We ran GGA-PBEsol on Zn6S2Te3Se [Cm] (remark: without LO-TO splitting) and found that its ω_max(Γ) is 302 cm⁻¹.